Calculated properties

Task: estimate the r2SCAN result for CsAcNb₂O₇ [P4/mmm, no. 123].
Answer: electronic permittivity by r2SCAN 4.18

Task: estimate the r2SCAN result for V₃Si₂O₈ [Cmce, no. 64].
Answer: formation energy -2.76 eV/atom

Q: What does r²SCAN+rVV10 give for the (100) surface of BaMgTe2 [Pnma]?
A: The surface energy is 0.48 J/m2.

Task: estimate the r2SCAN result for Sc₆Ir₂O [Fm3̄m, no. 225].
Answer: volume 17.6 Å³/atom

Task: estimate the HSE06 result for zircon-type ScAsO₄ [I4₁/amd, no. 141].
Answer: computed band gap 6.09 eV

Task: estimate the r²SCAN+rVV10 result for ordered Mg₀.₅Zn₀.₅SiP₂ [I4̄, no. 82].
Answer: shear modulus 46 GPa and Young's modulus 118 GPa

Task: estimate the r2SCAN result for chalcopyrite MgSiAs₂ [I4̄2d, no. 122].
Answer: density 3.59 g/cm³, energy above competing phases -21 meV/atom and cohesive energy 3.45 eV/atom

Q: What does r2SCAN give for the (101) surface plane of KNaLaNbO₅ [P4/nmm, no. 129]?
A: The surface energy is 0.63 J/m2.